Simulation summary

| Crystal | Space group | System | Functional | Remark | Result |
|---|---|---|---|---|---|
| MoCo2Ni | I-4m2 | (100) surface, 3.5 Å film | GGA-PBEsol | - | surface energy 3.04 J/m2 |
| La2Ag3GaAl4 | P-4m2 | neutral Al-on-La antisite, 30-atom cell | r²SCAN+SOC | - | density of states within about 0.4 eV of the Fermi level 0.414 states/eV per atom |
| HfTaSn2S8 | C2/m | Ge substituting for Sn, 1 in 4 | rev-vdW-DF2 | - | density of states within about 0.4 eV of the Fermi level 0.236 states/eV per atom |
| Cu2Ge3O8 | #12 | (1 1 0) slab, 9.7 Å film | HSE06 hybrid DFT | not the ground state | ionization energy 7.98 eV |
| BaPt2Ga2 | #129 | - | DFT-LDA | - | density of states within about 0.2 eV of the Fermi level 0.538 states/eV per atom |
| Pt4SSe6Te | Cm | neutral Se vacancy (site 4 of 6), 24-atom cell, from the pure elements | DFT-LDA | doubtful: it includes the strain energy of another functional's geometry | defect formation energy 2.00 eV |
| Pt4Pd4Zn | I4/mmm | (100) surface, 8.2 Å film | vdW-DF2 | - | work function 5.43 eV |
| Fe3Co3Pt2Ni2 | P4mm | - | SevenNet-l3i5 (machine-learned potential) | - | shear modulus (Hill average) 63.76 GPa; Young's modulus (Hill average) 168.4 GPa; elastic constant C11 202.6 GPa; elastic constant C12 102.5 GPa; elastic constant C13 154.3 GPa; elastic constant C33 214.2 GPa |
| SrY2F8 | #123 | oxygen-for-fluorine substitution, 1 in 24 | B3PW91 | - | calculated widest gap near the Fermi level 4.181 eV; calculated gap between filled and empty levels 4.181 eV; net spin moment of the cell 1 μB; largest spin moment on one atom 0.742 μB |
| CaPdIn5 | #123 | - | rMS-RPBEl | - | density of states within about 0.4 eV of the Fermi level 0.349 states/eV per atom |
| ordered Ga0.5Al0.5As | #164 | - | GGA-PBEsol | - | energy of formation -0.12 eV/atom |
| PtPd5Cu6 | #12 | silver-for-copper substitution (next to 6 Pd and 2 Pt), 1 in 18 | r2SCAN meta-GGA | - | density of states within about 0.4 eV of the Fermi level 1.089 states/eV per atom |
| Ta5Rh | #65 | neutral tantalum vacancy (next to 8 Ta), 36-atom cell | r2SCAN meta-GGA | - | density of states within about 0.4 eV of the Fermi level 0.770 states/eV per atom |
| Sr2RhAuC | #123 | - | HSE06 hybrid DFT | - | volume 23.2 Å³/atom |
| ordered Cs0.25Rb0.25Li0.5Br | #44 | - | r2SCAN meta-GGA | - | shear modulus (Hill average) 7.53 GPa; Young's modulus (Hill average) 19.59 GPa; highest zone-centre vibration of the computed cell 368.6 cm⁻¹; energy of mixing from RbLiBr2 and CsLiBr2 in the Immm structure 3.352 meV/atom; Poisson's ratio (Hill average) 0.300; longitudinal speed of sound in a polycrystal 2.764 km/s |
| AlSn4 | #68 | (0 0 1) slab, 9.9 Å film | DFT-LDA | - | density of states within about 0.2 eV of the Fermi level 0.466 states/eV per atom |